DFT results

* HfV3O8 (space group Immm): HSE total magnetic moment per atom 0.25 μB per atom
* Zr2CN (space group R-3m), -0.75% uniaxial strain along [11-20]: GGA-PBEsol density of states N(E) averaged over approximately EF ± 0.2 eV 0.251 states/eV per atom, Fermi velocity averaged over the Fermi surface 8.216 10⁵ m/s, strain-induced change in total energy 0.955 meV/atom, applied uniaxial stress (σ > 0 for tension) -3.248 GPa
* NbTi3O8 (space group C2/m), -2.4% uniaxial strain along [100]: GGA-PBE lattice parameter along the a axis 9.187 Å, lattice parameter b 6.001 Å, c 4.773 Å, D_calc 4.600 g/cc, nearest-neighbor distance averaged over all atoms 1.982 Å, d_min(Nb–first shell) 2.000 Å
* BaNCTeCl (space group P21/m), -2.4% biaxial strain in the (100) plane: GGA-PBE calculated lowest direct bandgap 2.510 eV
* KSr2AsCl2 (space group P-6m2): PBE+D2 ΔHf -1.78 eV/atom
* PbSiO4 (space group I41md): GGA-PBE lattice parameter along the a axis 6.694 Å, c 6.117 Å, D_calc 7.251 g/cc, nearest-neighbor distance averaged over all atoms 1.831 Å
* CoCuTe3 (space group C2/m), +2% biaxial strain in the (001) plane: rev-vdW-DF2 density of states N(E) averaged over approximately EF ± 0.2 eV 0.834 states/eV per atom, spin polarisation in the vicinity of the Fermi level -25.30 %, largest atomic spin magnetic moment 0.744 μB, strain-induced change in total energy 5.964 meV/atom, mean in-plane stress σ∥ (positive = tensile) 2.014 GPa
* CuPt-ordered In0.5Ga0.5Sb, +2.4% biaxial strain in the (0001) plane: PBE+D3 mean atomic volume 34.1 Å³ per atom
* W3TaS4Se4 (space group P3m1), -0.8% biaxial strain in the (0001) plane: PBE+D3(BJ) lattice parameter along the a axis 3.226 Å, c 24.88 Å, D_calc 8.715 g/cc, nearest-neighbor distance averaged over all atoms 2.471 Å, d_min(S–first shell) 2.413 Å, longest S bond length in the first coordination shell 2.436 Å
* HfSiC2 (space group P3m1): GGA-PBE electron effective mass m* 0.60 m0
* TaNbMo2Al12 (space group Pmmm), +1.5% biaxial strain in the (001) plane: r²SCAN longest Mo bond length in the first coordination shell 2.882 Å, lattice strain Δd/d0 of the (001) planes -0.748 %
* MoSnS4 (space group P-6m2): rVV10 minimum optical phonon frequency ω_min at the Γ point (imaginary modes negative) -25.80 cm⁻¹